First-principles data

Compound  System  Method  Remark  NQCC C_Q for ¹⁷O [MHz]  Quadrupole asymmetry parameter η
amorphous In-Ga-Zn oxide (In:Ga:Zn = 10:1:1)  O atom (bonded to 4 In at 2.10 to 2.19 Å), defect-free, quenched sample 3  r2SCAN  such values missed their lab check; a learned potential made the glass  -1.92  0.41